Calculated properties

DFT-r2SCAN gives Ni4GaAl2 (107) in I4/mmm, no. 139 (treated as non-magnetic) a surface energy γ of 1.78 J/m2.
r²SCAN+U predicts that Fe3CrO6 in Cm, no. 8 has a volume of 10.9 A^3/atom.
DFT-r2SCAN gives Ba4CuO4 in R-3m, no. 166 a density ρ of 5.10 g cm⁻³, a formation energy with respect to competing phases of 221 meV atom⁻¹, an E_coh of 4.83 eV atom⁻¹ and a total density of states (TDOS) at EF of 0.21 per eV per atom.
r²SCAN+rVV10 gives Bi3O4 in P-1, no. 2 a formation energy of -1.25 eV atom⁻¹.
DFT-r2SCAN gives ThFeSi in I41md a magnetization M of 0.00 μB/atom.
DFT-r2SCAN gives Li6Ta3Cl13 (111) in Fm-3m, no. 225 a surface energy γ of 0.15 J/m2.
DFT-PBEsol gives Hf5Nb3 in Pmma a density ρ of 12.10 g cm⁻³ and a total density of states (TDOS) at EF of 0.97 per eV per atom.
DFT-r2SCAN gives Li9Ca2MgOF13 in I4/mmm, no. 139 a density ρ of 2.90 g cm⁻³, a formation energy with respect to competing phases of 29 meV atom⁻¹ and an E_coh of 4.70 eV atom⁻¹.
DFT-HSE06 gives Mg3MnO4 in R-3m, no. 166 a calculated energy band gap of 4.25 eV.
DFT-r2SCAN predicts that Pa2CrSi2 in Cmcm has a volume of 19.9 A^3/atom.
r²SCAN+U gives Y3NiO6 in P2/m, no. 10 a formation energy of -3.08 eV atom⁻¹.
DFT-r2SCAN gives Mg2ZrO3 in I-4m2, no. 119 a formation energy of -2.82 eV atom⁻¹.